DFT results

crystal; space group; system; method; remark; result
the reaction Ti(N(CH3)2)3Cp(g) + Si2Cl6(g) + 4 H2(g) → TiSi2(s) + 3 CH3NCH2(g) + 5/2 C2H4(g) + 6 HCl(g); -; -; r²SCAN+rVV10//rev-vdW-DF2; this method missed its lab check, putting depositions too far uphill; "electronic contribution to the reaction energy 9.23 eV; Δ_rG at 200 °C, p_i = 1 bar for every gas 4.66 eV; Δ_rG at 300 °C, p_i = 1 bar for every gas 3.76 eV; Δ_rG at 400 °C, p_i = 1 bar for every gas 2.87 eV"
non-crystalline SiO₂ with 4.1 surface OH groups per square nanometer; -; "bis(tert-butylimido)bis(dimethylamido)molybdenum adsorbed on a full inhibitor layer of trimethoxy(propyl)silane (bound by Si(nPr)(OMe)3 + H* → SiC5H13O2* + CH4O; 2.8 per nm²), less one molecule per cell,, 1.45 nm² supercell, gas pressure 10 Pa"; transition-state theory on r²SCAN+rVV10; "not checked against measurements; one patch of a glass that a learned potential made; the slab has a lower form; with estimated vibrations"; lg θ_eq for molecular adsorption at 250 °C, with no reactions considered -7.3
amorphous Ga-Zn oxide (Ga:Zn = 5:1); -; "Ga atom (bonded to 5 O; 3.93 Å from the defect) at an O vacancy (charge +2; the missing O was bonded to 3 Ga and 1 Zn; nearest metals Ga at 1.9 Å, Zn at 2.4 Å, Ga at 2.4 Å, Ga at 2.5 Å and Ga at 3.2 Å)"; r2SCAN; "not checked against measurements; a learned potential made the glass; without the cell's charged background, about 0.2 eV higher per unit of positive charge; with the core hole its sign may differ"; "initial-state Ga 1s core-level binding energy shift relative to the Ga average in the defect-free film -0.03 eV; initial-state Ga 1s core-level binding energy shift relative to the same atom in the defect-free structure 0.02 eV"
H₃PO₄-mediated Y–O bond scission in the Y₂O₃ model cluster Y(OH)F(H₂O)-OY(OH)₂(H₂O) in water; -; 3 extra explicit H2O, [etchant] = 1 M, incoming ligand coordinates to the metal first; PBE0-D3(BJ)/SMD//B3LYP-D4; "this method missed its lab check; the vibrations don't confirm a saddle; includes the metal's uptake of water; the metal may hold too few waters; forms with a further bridge, which can be much lower, were left out"; ΔG(TS4) vs. separated reactants (Y–O cleavage, 25 °C) -121.0 kJ/mol
amorphous InGaZnO4 (cooled at 3 K/ps); -; "In atom (bonded to 5 O; to 4 O without the defect; 2.61 Å from the defect) at an O vacancy holding two H (charge +2; as one H on metal and a hydroxyl; the missing O was bonded to 3 In and 1 Zn; nearest metals In at 2.1 Å, In at 2.1 Å, In at 2.6 Å, Zn at 2.7 Å and Ga at 3.2 Å)"; HSE06 on r²SCAN geometries; "such values missed their lab check, which had only other elements; a learned potential made the glass"; ¹¹⁵In NMR quadrupolar coupling parameter C_Q -379 MHz
vapor-phase oxidative addition (OA) step RhCl(CO)₂ + SiH₂Cl₂ → Rh(SiH₂Cl)Cl₂(CO)₂; -; -; ωB97X-D3(BJ); -; "activation entropy at 298 K and 1 bar relative to the separated reactants on the singlet surface -185.0 J/(mol K); ΔE_ZPE (singlet TS minus separated reactants) 3.3 kJ/mol"
AlRh; Pm3̄m; copper on a rhodium site at an antiphase domain boundary lying on (110), displacement vector 1/2[11̄1], after lateral displacement from the ideal structure; r2SCAN; -; "Bader charge on Cu at the site closest to the fault plane -0.69 e; nearest-neighbour distance of Cu at the site closest to the fault plane 2.59 Å; copper Bader net charge away from the fault (bulk-like site) -0.88 e; shortest bond length of Cu in the bulk-like region away from the fault 2.569 Å; relaxation volume far from the fault -0.2 Å^3"
the first transition state in the aqueous cleavage of the Si-N bond of Si(CH3)(NH2)2-NHSiH3 (a cluster model of SiCN) by OH⁻; -; "3 further explicit waters, etchant at 1 mol/L, associative path; at this point: Si-O forms"; ωB97M-V/SMD//B3LYP-D4; -; "Wiberg bond index of the Si–N bond to the leaving group 0.74; net atomic charge of the silicon centre from intrinsic atomic orbitals 1.64 e; q_IAO(leaving N) -1.18 e; Wiberg bond order (WBO) of the forming silicon–oxygen bond 0.20"
bare TiN(100); -; ordered monolayer of the carboxylic acid C7H6O2 (R-COOH → RCOO* + ½ H2, R = phenyl); rev-vdW-DF2; this kind of calculation missed its lab check; surface density that minimises the energy per adsorbed molecule (3.2, 3.74 and 4.48 compared) 4.48 molecules/nm²
(0001)-oriented graphite; -; one impact of a neutral 14 eV Ar atom, 45° off-normal incidence, aimed along a line 1.26 Å from one top-layer C atom and 0.43 Å from another, substrate temperature 0 K, at the instant of maximum force on the projectile; r²SCAN+rVV10 on r²SCAN geometries; "not checked against measurements; one trajectory, not a mean"; relative potential energy (reference: substrate at rest, projectile far from the surface) 4.26 eV
amorphous multicomponent oxide with In, Ga and Zn cations in a mole ratio of 2:1:2; -; Ga atom (bonded to 5 O at 1.84 to 2.09 Å), quenched structure 4, no defects; HSE06 on r²SCAN geometries; "such values missed their lab check; a learned potential made the glass"; gallium-71 quadrupolar coupling C_Q -21.1 MHz
intermediate complex in the gas-phase conversion of RhCl(CO)₂ and SiHCl₃ into Rh(SiCl₃)(CO)₂ and HCl; -; singlet, whose only reacting bonds are the old Rh-Cl and the new Rh-Si, off the path; PW6B95-D3(BJ)//ωB97X-D3(BJ); not checked against measurements; enthalpy relative to the separated reactants at 298 K -69.4 kJ/mol
gas-phase dissociative ionization e⁻ + 2-C5F8 → C2F5 + CF3CC⁺ (rearranged) + 2 e⁻; -; parent molecule: octafluoro-2-pentyne; r²SCAN-D4//ωB97X-D3(BJ); -; thermochemical threshold E_th(0 K) 15.06 eV
Co + Rh system (two neutral atoms in free space); -; lowest-energy state found, zero impact parameter, as a function of c.m. collision energy; scalar-relativistic PBE0; not checked against measurements; "distance of closest approach r_0 at E = 1000 eV 0.602 Å; distance of closest approach r_0 at E = 3000 eV 0.4279 Å"
indium gallium oxide (amorphous, 1 In per 2 Ga); -; "H atom (neighbours Ga at 1.67 Å (which has 4 O), Ga at 1.83 Å (5 O); nearest O at 2.29 and 2.42 Å; H at 2.23 Å) at an O vacancy holding two H (charge 0; as two H on metals; the missing O was bonded to 4 Ga; nearest metals Ga at 1.6 Å, Ga at 2.1 Å, Ga at 2.3 Å, Ga at 2.3 Å and Ga at 3.2 Å)"; LAK on r²SCAN geometries; "such values missed their lab check, which had only other elements; a learned potential made the glass"; "²H NMR quadrupolar coupling parameter C_Q 0.076 MHz; η (EFG) 0.08"
reaction NH* + O* → OH* + N* on Si-terminated CoSi2(111) precovered with 5.4 SiCl per nm²; -; slab area 1.12 × 10⁻¹⁴ cm² per cell; r²SCAN+rVV10//rev-vdW-DF2; "the same calculation in rev-vdW-DF2 missed its lab check on clean surfaces' barriers; a lower minimum lies just before the saddle; only an estimate, as no saddle converged; the top lies below the separated reactants or products"; E_a relative to separately adsorbed reactants 0.54 eV
rocksalt Al₀.₇₅Sc₀.₂₅N with O on 6.25% of the anion sites and compensating vacancies on 2.08% of the cation sites; -; σ = 0, single SQS configuration, Al₃₅Sc₁₂N₄₅O₃; HSE06 on r²SCAN+rVV10 geometries; not checked against measurements; "valence-band maximum relative to that of the wurtzite phase, aligned at the anions 0.73 eV; conduction band edge position relative to the wurtzite conduction band edge, aligned at the anions -0.78 eV"
monoclinic O₂Zr; P2₁/c; Ga_Zr center, defect charge -1, conc. 1E20 cm-3, w/o free-carrier scattering, directional avg.; PBEsol (partly with r²SCAN force constants) + T-matrix and Boltzmann transport; "the same calculation in r2SCAN missed its lab check on dopants that give free carriers; the defect's scattering is probably a little low; the host's anharmonic force constants fit less well than usual"; "phonon thermal conductivity at 200 K 13.8 W m⁻¹ K⁻¹; phonon thermal conductivity at 400 K 7.13 W m⁻¹ K⁻¹; phonon thermal conductivity at 600 K 5.05 W m⁻¹ K⁻¹"
β-Ga2O3 (C2/m) with Sc on 1.67% of the Ga sites (6.3×10²⁰ cm⁻³); -; periodic array of neutral dopants, site beside 6 O, at the undoped r2SCAN lattice, no spin-orbit coupling; r2SCAN; not checked against measurements; "center of the conduction-band Sc d level relative to the valence band edge 5.86 eV; lower edge of the resonant Sc d level in the CB with respect to the VBM 5.63 eV; maximum energy of the Sc d band within the conduction band (VBM = 0) 6.10 eV; Sc d-level filling in the conduction band 0.0 %; fraction of the conduction-band Sc d level localized on Sc 56 %"
bixbyite In₂O₃; -; Hᵢ-V_O pair, net magnetization 1 μB (q = +2), 0 μB (q = +1), metastable geometry for q = +1; DD-r²SCAN; "one charge is never the lowest (negative U); the pair isn't bound at some charges; from an extrapolated curve; such values missed their lab check"; "energy released on relaxing charge state +1 from the equilibrium geometry of charge state +2 to its own 0.43 eV; Huang–Rhys factor for lattice relaxation after the charge-state change +2 → +1, evaluated in charge state +1 16"
the reaction SiH2Cl2* → SiHCl2* + H* on Co/Si-terminated CoSi(100) precovered with 20.5 Co per nm²; -; 1.17 nm² cell; harmonic transition-state theory on optB88-vdW//rev-vdW-DF2; "the same calculation in rev-vdW-DF2 missed its lab check on clean surfaces' barriers; an adsorbed state may be short-lived; the saddle is mainly another motion than the bond's breaking; further bonds break past the saddle"; log10 of the reverse rate coefficient in s⁻¹ per surface site at 300 °C, for unit coverages of the reacting species -5.2
RuH(PF₃)₄* dissociation to Ru(PF₃)₄* + H* at the (0001) surface of ruthenium; -; -; rev-vdW-DF2; "this method missed its lab check; a bond is so stretched that an adsorbate may be little more than its pieces; the barrier may be too low, as DFT didn't follow the whole path"; E_a from the adsorbed reactant 0.45 eV
H + Nb system (two neutral atoms in free space); -; most stable electronic state found, E = 0 for the dissociated atoms; scalar-relativistic Hartree-Fock; not checked against measurements; "interaction energy at a separation of 0.6 Å 65.26 eV; interaction energy at a separation of 0.7 Å 38.80 eV; interaction energy at a separation of 0.8 Å 23.68 eV; interaction energy at a separation of 0.9 Å 14.62 eV; interaction energy at a separation of 1 Å 8.908 eV; interaction energy at a separation of 1.1 Å 5.150 eV"
silicon oxycarbide (amorphous, 9 at% C, 0 at% H, model formula Si₄₂C₁₀O₆₄); -; reaction Si-O + H2O → Si-OH + H-O of one molecule with one Si-O bond, site selected as typical, Si–O distance 1.63 Å, first shell of 3 O and 1 C for the attacked Si and 2 Si for the leaving O, Si–O–Si = 139°; PBE0-D3(BJ) on r²SCAN+rVV10 geometries; "barely checked against measurements; the glass is a bond-switching model; other bonds change too; probably about 0.2 eV too low, to judge by coupled cluster on molecules; the highest of 3 saddles"; saddle-point energy (isolated molecule + pristine glass taken as zero) 2.04 eV
Cu₂O(100) surface bearing 5.6 bridging OH groups per nm², representing the native oxide of copper; -; reaction MoF6 → MoF5* + F*, 1.43 nm² supercell, gas pressure 10 Pa; transition-state theory on r²SCAN+rVV10; "this method missed its lab check on sticking probabilities; a spin crossing wasn't calculated; a structure isn't fully relaxed; an electron probably moves on adsorption; the adsorbed molecule is an ion; with estimated vibrations"; "lg(A/s⁻¹) for the forward reaction of the adsorbed reactant, T = 250 °C 11.5; base-10 logarithm of the unimolecular rate constant from the adsorbed state in s⁻¹ at 250 °C 2.2"
amorphous multicomponent oxide with In, Ga and Zn cations in a mole ratio of 3:1:2; -; "In atom (neighbours O at 2.09, 2.10, 2.13, 2.14 and 2.16 Å; nearest metal Zn at 3.28 Å; 5.2 Å from the defect) at an O vacancy (charge +1; the missing O was bonded to 1 In, 1 Ga and 2 Zn; nearest metals Ga at 2.0 Å, Zn at 2.1 Å, Zn at 2.3 Å, In at 2.6 Å and Ga at 3.3 Å)"; r2SCAN; "not checked against measurements; a learned potential made the glass; this method's Ga and In couplings were 30 to 70% too small in two measured radicals; the isotropic part lacks core polarization; this form is never the stable one in HSE06"; "Fermi contact term for ¹¹⁵In 56.5 MHz; smallest-magnitude principal value of the ¹¹⁵In hyperfine tensor 55.2 MHz; middle eigenvalue of the In-115 hyperfine matrix (ordered by magnitude) 55.6 MHz; strongest principal hyperfine coupling to the indium-115 nucleus 58.6 MHz"
gas-phase reaction Sb(iBu)Cl2 → SbCl2 + iBu; -; -; ωB97M(2)//PBE0-D3(BJ); -; ΔH_diss(298 K) of the bond 248.7 kJ/mol
sinoite (N₂OSi₂); -; V_Si-V_O pair, charge -1, spin 1/2, about C1 symmetry, nucleus: N with 2 Si at 1.63 Å, 3.05 Å from the atom with the most spin; PBEsol on HSE06 geometries; the sign means little, as η is near 1; ¹⁴N quadrupole coupling constant e²qQ/h 0.77 MHz
wurtzite-structure (B4) CoO(0001) with 5.7 bridging OH per nm², standing in for the native oxide of cobalt; -; "reaction [C6H5N]H* + Ru(EtCp)2 → [C6H5N]Ru(EtCp)* + EtCpH (Ru(EtCp)2 = bis(ethylcyclopentadienyl)ruthenium) at a full inhibitor layer of aniline (bound by aniline + OH* → C6H6N* + H2O; 3.6 per nm²), 1.40 nm² of surface per supercell"; r²SCAN+rVV10; "not checked against measurements; from a constrained structure, not a true saddle"; "transition-state level, with the zero of energy at the separated reactants 4.86 eV; activation energy E_a referenced to the adsorbed state 5.61 eV"
the gas-phase dissociation SeCl(NMe2) → SeCl + NMe2; -; -; r²SCAN-D4//ωB97X-D3(BJ); not checked against measurements; BDE(0 K) 2.18 eV
half-OH, half-H terminated Si(100)-(2×1) surface (one of each per dimer, every OH on the same side of the row); -; etch step (*Si)2(*SiH)Si(OH) + H2O(g) + H2O(g) → (*Si)(*SiH)Si(OH)2 + *SiH + H2O(g) (H2O breaking the Si-Si back bond, with a second H2O as the proton's relay), periodic surface cell, 1.18 nm² in area; transition-state theory on HSE06-D3(BJ)//r²SCAN+rVV10; "r2SCAN+rVV10 missed its lab check on barriers; a higher saddle may lie on the way"; "log10 of the unimolecular rate constant in s⁻¹ at 25 °C, adsorbed state to transition state -17.8; log10 of the unimolecular rate constant in s⁻¹ at 250 °C, adsorbed state to transition state -5.2; log10 of the unimolecular rate constant in s⁻¹ at 600 °C, adsorbed state to transition state 1.6"
amorphous In-Ga-Zn oxide (In:Ga:Zn = 1:3:2); -; "Ga atom (bonded to 5 O; 3.51 Å from the defect) at an O vacancy (charge +2; the missing O was bonded to 2 In and 1 Zn; nearest metals In at 2.2 Å, In at 2.5 Å, Zn at 2.7 Å, Ga at 3.4 Å and Ga at 3.5 Å)"; r2SCAN; "such values missed their lab check; a learned potential made the glass; includes a lasting rearrangement of the glass"; "gallium-71 quadrupolar coupling C_Q -9.8 MHz; η (EFG) 0.64"